Simulation summary

At the HSE06 level, tetragonal CdPb4Se4Te [I4/m] (remark: doubtful: the cell and its end members may not have kept one structure) shows an energy of mixing from Pb4CdTe5 and Pb4CdSe5 in the I4/m structure of 11.48 meV/atom.